Calculated properties

| Crystal | Space group | System | Method | Remark | Result |
|---|---|---|---|---|---|
| rhodium cluster containing 6 atoms, supported on tantalum(110) | - | unreacted with the surface | GGA-PBEsol | the same calculation in r2SCAN+rVV10 missed its lab check | energy of the heaped or upright form less the flat-lying form 3.15 eV |
| Al(CH3CH(CH2)CH3)Cl* → AlCl* + CH3CH(CH2)CH3* on the Al/Co-terminated CoAl(110) surface | - | - | harmonic transition-state theory on RPBE//rev-vdW-DF2 | - | log10 of the forward rate constant in s⁻¹ (200 °C) 6.3; log10 of the forward rate constant in s⁻¹ (300 °C) 7.3; log10 of the forward rate constant in s⁻¹ (400 °C) 8.0; log10 of the backward rate constant in s⁻¹ (300 °C, per site at unit coverages) 6.3 |
| CuAl2 | I4/mcm | off-center Hf on Cu's site | LAK + defect scattering theory | not checked against measurements; a host atom left its site as it relaxed; may depend on the cell's size | residual resistivity in the dilute limit (averaged over directions) 15.2 μΩ cm per at.% |
| transfer of one hydrogen atom from adsorbed C2H4 to the Mo/N-terminated β-Mo2N(001) surface to leave adsorbed CH2CH | - | - | harmonic transition-state theory on rev-vdW-DF2 | this method missed its lab check on barriers | log10 of the forward rate constant in s⁻¹ (200 °C) 8.0; log10 of the forward rate constant in s⁻¹ (300 °C) 8.9; log10 of the forward rate constant in s⁻¹ (400 °C) 9.5; log10 of the backward rate constant in s⁻¹ (300 °C, per site at unit coverages) 7.3; log10 of the reaction probability per collision from the gas (300 °C) 0.0 |
| HfZrO4 | #7 | substitutional C impurity at the O site adjacent to a H interstitial defect (C_O–H_i), ordered alloy, ground-state structure in each charge state | r²SCAN | its two charges lie on unlike sites or axes; not checked against measurements | transition level above valence band (+1/-1) 2.11 eV; pressure coefficient of the transition level's height above the valence band (+1/-1) 2 meV/GPa; pressure coefficient of the transition level's depth below the conduction band (+1/-1) 11 meV/GPa |
| pristine NiSi(010) in the Pnma setting with b as the smallest lattice parameter | - | Si atom (bonded to H and 3 Cl, and to Si of the surface) of intact adsorbed SiHCl3, coverage = 0.89/nm2 | r2SCAN+rVV10 | the thin slab distorts; the surface is metastable, as it has a lower form; at best metastable, as a reacted form is lower | bond length Si-H 1.66 Å; shortest bond length Si-Cl 2.06 Å; longest bond length Si-Cl 2.34 Å; bond length Si-Si (to the surface) 2.38 Å; height above the adsorbate-free surface's top heavy atom 2.0 Å |
| OH-terminated α-cristobalite SiO2(101) bearing 4.9 single Si–OH groups per square nanometer | - | C atom (in C8H13HfO; bonded to 3 C and Hf) of the adsorbed product of the step O-H* + Hf(MeCp)2Me(OMe) → O-Hf(MeCp)Me(OMe)* + MeCpH, coverage = 0.61/nm2 | r2SCAN ΔSCF on r2SCAN+rVV10 geometries | not checked against measurements; the product may have lower forms | core-level C 1s binding-energy shift (relative to C bonded to 3 C and Hf in gaseous Hf(MeCp)2Me(OMe)) 0.37 eV; initial-state part of the C 1s shift (relative to C bonded to 3 C and Hf in gaseous Hf(MeCp)2Me(OMe)) 0.77 eV; final-state (screening) part of the C 1s shift (relative to C bonded to 3 C and Hf in gaseous Hf(MeCp)2Me(OMe)) -0.40 eV |
| bare W(110) | - | MoCl5 adsorbed on a full inhibitor layer of hexanethiol (bound by HexSH → C6H13S* + ½ H2; 6.1 per nm²), less one molecule per cell,, 1.48 nm² cell | transition-state theory on rev-vdW-DF2//r2SCAN+rVV10 | not checked against measurements; each molecule is taken to wait as the bound ion; it binds more strongly between the inhibitors; the adsorbed precursor is ionized, so this holds only at about one per cell; the reference layer relaxed to a lower form; with estimated vibrations | Arrhenius activation energy of molecular desorption (400 °C) 1.37 eV; log10 of the rate constant of molecular desorption in s⁻¹ (250 °C) 3.6; log10 of the rate constant of molecular desorption in s⁻¹ (400 °C) 6.6; log10 of the rate constant of molecular desorption in s⁻¹ (550 °C) 8.5 |
| lone aluminum adatom on suspended monolayer 1H-WSe2 with a tungsten monovacancy | - | - | HSE06+rVV10 on r2SCAN+rVV10 geometries | the same calculation in r2SCAN+rVV10 missed its lab check | binding energy (at its deepest site, against the free atom, positive if bound) 7.45 eV; energy relative to an adatom on the pristine sheet (at its deepest site) -6.41 eV |
| the gas-phase dissociative ionization e⁻ + SiFI2 → SiI2 + F⁺ + 2 e⁻ | - | - | ωB97M-V//ωB97X-D3(BJ) | not checked against measurements | thermochemical threshold energy at 0 K 22.03 eV |
| polar orthorhombic (Pca21) HfO2 with Si on 6.25% of the cation sites | - | (001) film at -1% biaxial strain, one quasi-random Hf30Si2O64 cell, uniform polarization reversal with oxygen crossing the cation planes, through Pbcm | LDA | not checked against measurements | switching barrier 173.1 meV per formula unit; energy of the reversed state relative to the start, with the dopants left in place 1.2 meV per formula unit; spontaneous polarization (half the charge switched along c) 78.0 μC/cm² |
| wurtzite GaN | P63mc | interstitial P | DD-RSH-CAM | a lower state may be missing; the guest may have taken a host atom's site; an unsure finite-size correction; this method missed its lab check | transition level above valence band (+5/+3) 1.51 eV; transition level below conduction band (+5/+3) 2.12 eV |